Q: What does PBEsol give for AgY₅(110) (space group P4/mmm) (10.0 Å thick)?
A: The density of states within about 0.2 eV of the Fermi level is 1.615 states/eV per atom.

Q: What does PBEsol give for delta-Al₃Pd₂ (space group P-3m1)?
A: The density of states within about 0.2 eV of the Fermi level is 0.231 states/eV per atom.

Q: What does SOGGA give for the (11-20) surface of Sc4Au3In (space group R-3m) (9.6 Å film)?
A: The density of states within about 0.2 eV of the Fermi level is 0.748 states/eV per atom.

Task: estimate the HSE06 result for Al₄NiPtRu₂(11-20) (space group R-3m) (10.5 Å thick) (remark: doubtful).
Answer: density of states within about 0.2 eV of the Fermi level 0.245 states/eV per atom

Q: What does LDA give for AlIn₂Sc₅(100) (space group I4/mmm) (8.9 Å thick)?
A: The density of states within about 0.2 eV of the Fermi level is 1.461 states/eV per atom.

Q: What does r2SCAN give for Al₄CoGd₂Ge₂(001) (space group I4/mmm) (9.7 Å thick)?
A: The density of states within about 0.2 eV of the Fermi level is 0.423 states/eV per atom and the largest spin moment on one atom is 7.178 μB.

Task: estimate the HSE06 result for Al₅GaNi₆(010) (space group Cmmm) (12.2 Å thick).
Answer: density of states within about 0.2 eV of the Fermi level 0.315 states/eV per atom

Q: What does r2SCAN give for the (110) surface of Ti2MnIn (space group P4/mmm) (8.5 Å film)?
A: The density of states within about 0.2 eV of the Fermi level is 0.631 states/eV per atom.

Q: What does BEEF-vdW give for the (110) surface of Pd5Zn4Al (space group P4/mmm) (8.8 Å film) (remark: doubtful)?
A: The density of states within about 0.2 eV of the Fermi level is 0.304 states/eV per atom.

Task: estimate the r2SCAN result for Zn₂AuMg(100) (space group I4/mmm) (6.0 Å thick) (remark: doubtful).
Answer: density of states within about 0.2 eV of the Fermi level 0.406 states/eV per atom

Task: estimate the HSE06 result for the (110) surface of TaPt2 (space group I4/mmm) (7.2 Å film).
Answer: density of states within about 0.2 eV of the Fermi level 0.463 states/eV per atom

Q: What does optPBE-vdW give for Cu₇Pt₃ (space group C2/m)?
A: The density of states within about 0.2 eV of the Fermi level is 0.404 states/eV per atom.

Q: What does PBEsol give for AgPtRu₂(11-20) (space group R3m) (8.1 Å thick)?
A: The density of states within about 0.2 eV of the Fermi level is 1.083 states/eV per atom.

Task: estimate the HISS result for MoTi₂HfN₄ (space group P-3m1).
Answer: density of states within about 0.2 eV of the Fermi level 0.239 states/eV per atom

Q: What does r2SCAN+D3(BJ)-ATM give for AlV₂C (space group R3m)?
A: The density of states within about 0.2 eV of the Fermi level is 0.521 states/eV per atom and the mean Fermi velocity is 3.374 10⁵ m/s.

Task: estimate the vdW-DF-cx result for the (100) surface of MoSi2-type Au2Al (space group I4/mmm) (6.7 Å film).
Answer: density of states within about 0.2 eV of the Fermi level 0.367 states/eV per atom